Calculated properties

Q: What does LDA (VWN) give for ZrGeSSe₃ (P1) (remark: doubtful: it includes the strain energy of another functional's geometry)?
A: The mixing enthalpy with respect to P1̄ Zr₂SSe₃ and P1̄ Ge₂SSe₃ is 61.50 meV per atom.

Q: What does r²SCAN give for the CrRh₂ (101̄0) surface (P6̄2m) (6.1 Å thick film) (remark: doubtful)?
A: The average nearest-neighbour interatomic distance is 2.523 angstrom, the film thickness t from the outermost nuclear positions is 4.293 angstrom and the shortest interatomic distance d_min is 2.491 angstrom.

Task: estimate the r²SCAN result for Ni incorporated on the Al sublattice (Ni(Al)) in purple plague (AuAl₂) (Fm3̄m) (1 out of 16).
Answer: lattice parameter a 5.994 angstrom, doped-site bond distance d_avg, averaged over the 4 nearest neighbours 2.623 angstrom and atomic volume change ΔΩ/Ω0 -0.865 %

Task: estimate the GGA-PBEsol result for the InNiGe (110) surface (F4̄3m) (8.4 Å thick film).
Answer: surface energy per unit area 1.08 J/m2